Simulation summary

Crystal; Case; Theory; Remark; Result
2H-MoTe2; Ba atom occupying a Mo lattice site, chemical potentials referenced to the elemental phases; rev-vdW-DF2 with HSE06 band edges; "not converged with the cell's size; not checked against measurements"; "formation energy with Fermi level in mid gap 1.84 eV; most stable charge with Fermi level in mid gap -1 e"
zinc-blende CdTe; Hf atom occupying a Cd lattice site, chemical potentials referenced to the elemental phases; HSE06 hybrid DFT; "a hybrid suits this metal reservoir poorly; not checked against measurements"; "formation energy with Fermi level in mid gap 0.39 eV; most stable charge with Fermi level in mid gap 2 e; formation energy with Fermi level at valence band top (charge +2) -1.18 eV; formation energy with Fermi level at valence band top (charge +1) -0.01 eV"